Simulation summary

Calculations on Pnma MoGe2(100) on P63/mmc InGaO3(0001) with r²SCAN+rVV10 with HSE06 band edges (remark: this method failed a lab check: a barrier's change between two metals on one substrate) yield a ΦBn of -0.55 eV and a ΦBp of 3.84 eV.
Calculations on a film of Pm-3m ScPt3(111) on P63/mmc MoS2(0001) with r²SCAN+rVV10 (remark: this method failed a lab check: work of separation) yield a W_sep of 1.21 J/m².
With r²SCAN+rVV10 with HSE06 band edges, we obtain for a Pnma SrH2(011)/Fm-3m PbS(100) junction a VBO (SrH2 − PbS) of -1.82 eV.
With HSE06 + SOC, we obtain for Ga0.1875In0.8125Sb/CdTe0.875S0.125 (substrate: InSb(110)) (remark: a layer has next to no gap) a VBO (Ga0.1875In0.8125Sb − CdTe0.875S0.125) of 0.776 eV, a computed bandgap of Ga0.1875In0.8125Sb of -0.073 eV and a computed bandgap of CdTe0.875S0.125 of 1.059 eV.
With r²SCAN+rVV10, we obtain for a film of Fm-3m NiSi2(110) on C2/c Y2SiO5(20-1) a shortest interfacial contact distance of 1.67 Å and a dipole-induced potential shift at the interface of 1.52 eV.
With r²SCAN with HSE06 band edges, we obtain for the Yb–BeTe(001) interface (remark: this method failed a lab check: a barrier's change between two contacts on one III–V crystal; this method failed a lab check: a barrier's change between two nitrides or other such compounds on Si or Ge) a ΦBn of 0.67 eV and a ΦBp of 1.74 eV.
Calculations on a film of Pm-3m BaNbO3(110) on I-42d CuInSe2(110) with r²SCAN+rVV10 (remark: this method failed a lab check: work of separation) yield a W_sep of 1.14 J/m².
Calculations on a film of Cc Cu2GeSe3(010) on Pnma GeSe(001) with r²SCAN+rVV10 yield a W_sep of 0.46 J/m², a shortest interfacial contact distance of 2.45 Å and a dipole-induced potential shift at the interface of 0.68 eV.